| Formula | Space group | Case | Functional | m_Bi, lowest-energy state [Bohr magnetons] | Relaxation volume Ω$_{rel}$ of the lowest-energy state [Å3] | Shortest Bi-Al distance in the lowest-energy state [angstrom] | Shortest Bi-Ti distance in the lowest-energy state [angstrom] |
|---|---|---|---|---|---|---|---|
| Al$_3$Ti | I4/mmm | bismuth diffusing by the vacancy mechanism, substituting for Al, as a complex with a vacant Al site | r²SCAN | 0 | 8.2 | 2.80 | 2.86 |